{"compound": "solid C12H37B2N5Si2 (SMILES CN(C)B(N[Si](C)(C)C)N(B(N(C)C)N(C)C)[Si](C)(C)C)", "system": "molecular crystal, space group P21/c, 4 formula units per primitive cell", "method": "r2SCAN+rVV10//rev-vdW-DF2", "remark": "the same calculation in rev-vdW-DF2 missed its lab check on differences between like compounds; melting and decomposition are ignored", "log10 of the vapor pressure in Pa (25 °C)": -2.9, "log10 of the vapor pressure in Pa (75 °C)": 0.0, "log10 of the vapor pressure in Pa (125 °C)": 2.2, "log10 of the vapor pressure in Pa (175 °C)": 3.9, "sublimation temperature at a vapor pressure of 1 Torr [K]": 396}
{"compound": "crystalline Lu(iPr-guan)3", "system": "molecular crystal, space group P-1, 2 formula units per primitive cell, hypothetical packing copied from the Er analogue", "method": "rev-vdW-DF2", "remark": "this method missed its lab check on differences between like compounds; melting and decomposition are ignored; this method overstates metal-organics' vapor pressures, on average over tenfold; this functional's sublimation energies depend on the pseudopotentials", "log10 of the vapor pressure in Pa (25 °C)": -7.5, "log10 of the vapor pressure in Pa (150 °C)": 0.1, "log10 of the vapor pressure in Pa (200 °C)": 2.0, "log10 of the vapor pressure in Pa (250 °C)": 3.5, "sublimation temperature at a vapor pressure of 1 Torr [K]": 478}
{"compound": "solid Ru(C5Me5)(CO)2Cl", "system": "molecular crystal, space group P-1, 2 formula units per primitive cell, an ordered model of a disordered crystal", "method": "r2SCAN-D4//rev-vdW-DF2", "remark": "the same calculation in rev-vdW-DF2 missed its lab check on differences between like compounds; melting and decomposition are ignored; this method overstates metal-organics' vapor pressures, on average over tenfold", "log10 of the vapor pressure in Pa (25 °C)": -1.3, "log10 of the vapor pressure in Pa (75 °C)": 1.2, "log10 of the vapor pressure in Pa (125 °C)": 3.1, "log10 of the vapor pressure in Pa (175 °C)": 4.6, "sublimation temperature at a vapor pressure of 1 Torr [K]": 370}
{"compound": "solid Mo(C5H8N2)(CO)5 (C5H8N2 has SMILES Cn1[c-][n+](C)cc1)", "system": "molecular crystal, space group Cc, 4 formula units per primitive cell, hypothetical packing copied from the Cr analogue", "method": "r2SCAN+rVV10//rev-vdW-DF2", "remark": "the same calculation in rev-vdW-DF2 missed its lab check on differences between like compounds; melting and decomposition are ignored", "log10 of the vapor pressure in Pa (25 °C)": -2.4, "log10 of the vapor pressure in Pa (75 °C)": 0.5, "log10 of the vapor pressure in Pa (125 °C)": 2.6, "sublimation temperature at a vapor pressure of 1 Torr [K]": 385}
{"compound": "Yb2(C5H5)4(NH2)2 crystal", "system": "molecular crystal, space group I222", "method": "PBE0-D4//rev-vdW-DF2", "remark": "the same calculation in rev-vdW-DF2 missed its lab check on differences between like compounds; melting and decomposition are ignored; this method overstates metal-organics' vapor pressures, on average over tenfold", "log10 of the vapor pressure in Pa (25 °C)": -6.1, "log10 of the vapor pressure in Pa (200 °C)": 2.2, "log10 of the vapor pressure in Pa (250 °C)": 3.5, "log10 of the vapor pressure in Pa (300 °C)": 4.6, "sublimation temperature at a vapor pressure of 1 Torr [K]": 472}
{"compound": "solid Zn2(C6H12NS2)4 (C6H12NS2 has SMILES CCN(C(=S)[S-])C(C)C)", "system": "molecular crystal, space group P21/c, 2 formula units per primitive cell", "method": "r2SCAN+rVV10//rev-vdW-DF2", "remark": "the same calculation in rev-vdW-DF2 missed its lab check on differences between like compounds; melting and decomposition are ignored", "log10 of the vapor pressure in Pa (200 °C)": 0.4, "log10 of the vapor pressure in Pa (250 °C)": 2.1, "log10 of the vapor pressure in Pa (300 °C)": 3.5}